Calculated properties

[rev-vdW-DF2//r2SCAN+rVV10] OH/NH-terminated β-Si3N4(0001) (6.0 OH/nm², 6.0 NH/nm²), etch step (*N)Si(OH)3 + H2O(g) → *NH + Si(OH)4(g) (H2O breaking the last Si-N back bond, with a neighbouring group of the surface as the proton's relay; once the site has reacted with 2 H2O), A_cell = 1.50 nm² (remark: not checked against measurements; the reference surface relaxed to a lower form; the surface is metastable, as it has a lower form): adsorption energy before reaction (negative if bound) = -0.62 eV, reaction energy (from the separated reactants to the separated products) = 0.30 eV, reaction energy (from the separated reactants to the separated products, at the best site found) = -0.02 eV, reaction energy (from the separated reactants to the adsorbed products, before desorption) = -0.69 eV
[RPBE//r2SCAN+rVV10] Si(111), with one H on each top Si atom, etch step (*Si)GeH2(OH) + H(g) → *Si• + GeH3(OH)(g) (H• breaking the last Ge-Si back bond, from the Ge side), 1.15 nm² cell (remark: not checked against measurements): adsorption energy before reaction (negative if bound) = 0.12 eV, reaction energy (from the separated reactants to the separated products) = -1.20 eV, reaction energy (from the separated reactants to the adsorbed products, before desorption) = -1.05 eV, desorption energy of the gaseous product = -0.15 eV
[HSE06-D3(BJ)//r2SCAN+rVV10] hydroxylated MgO(111), with 13.1 bridging OH per nm², reaction O-H* + SiH3(NiPr2) → O-SiH3* + HNiPr2 (first ligand exchange), A_cell = 0.91 nm² (remark: not checked against measurements): adsorption energy before reaction (negative if bound) = -0.73 eV, reaction energy (from the separated reactants to the separated products) = -1.31 eV, reaction energy (from the separated reactants to the adsorbed products, before desorption) = -1.90 eV, desorption energy of the gaseous product = 0.59 eV
[r2SCAN+rVV10] α-cristobalite SiO2(101) with 4.9 single silanols per nm², reaction O-H* + SbBr3 → O-SbBr2* + HBr (first ligand exchange), 1.63 nm² cell (remark: not checked against measurements): adsorption energy before reaction (negative if bound) = -0.70 eV, reaction energy (from the separated reactants to the separated products) = 0.36 eV, reaction energy (from the separated reactants to the separated products, at the best site found) = 0.12 eV, reaction energy (from the separated reactants to the adsorbed products, before desorption) = -0.21 eV, desorption energy of the gaseous product = 0.57 eV